Calculated properties

| compound | space group | functional | formation energy [eV/atom] |
|---|---|---|---|
| Ni4Pt2O9 | P-3c1 | r2SCAN+U | -0.92 |
| Y₃PdAl₃Ge₂ | P6̄2m, hexagonal | r2SCAN | -0.89 |
| RbUSeS | R3m, rhombohedral | r2SCAN+rVV10 | -1.66 |
| ordered Ba₀.₅Ca₀.₅S | P4/nmm, tetragonal | r2SCAN+rVV10 | -2.38 |
| Sc2ZnIn3 | Fmmm | r2SCAN | -0.41 |
| ZrNbO₄F | P222₁, orthorhombic | r2SCAN | -3.34 |
| copper niobate | C2, monoclinic | r2SCAN+U | -2.48 |
| CaFe₄Sb₁₂ | Im3̄, cubic | r2SCAN | -0.08 |